Calculated properties

Q: What does DD-PBE0 on HSE06 geometries give for a niobium–carbon defect pair (Nb_Hf–C_O) in monoclinic HfO2 (charge +2, spin 1/2, on the O site with 3 Hf at a mean 2.08 Å, about C1 symmetry, nucleus: O with 1 Nb at 1.99 Å and 2 Hf at 2.12 to 2.20 Å, 2.59 Å from the atom with the most spin)?
A: The isotropic hyperfine interaction with the oxygen-17 nucleus is -12.5 MHz, the anisotropic ¹⁷O hyperfine coupling constant b (A∥ = a + 2b) is -10.2 MHz, the ¹⁷O quadrupole coupling constant is -1.93 MHz and the Voronoi spin population of the atom is 0.066 electrons.

Task: estimate the r2SCAN on HSE06 geometries result for a gallium–boron defect pair (Ga_Mg–B_Mg) in MgO (charge +1, spin 1/2, about Cs symmetry, nucleus: O with 1 B at 1.53 Å and 5 Mg at 2.09 to 2.40 Å, 1.53 Å from the atom with the most spin, mean of 2 alike) (remark: this charge is never the stable one; in a test radical the isotropic part was over 25% off the all-electron value).
Answer: isotropic hyperfine interaction with the oxygen-17 nucleus -68.6 MHz and anisotropic ¹⁷O hyperfine coupling constant b (A∥ = a + 2b) -6.12 MHz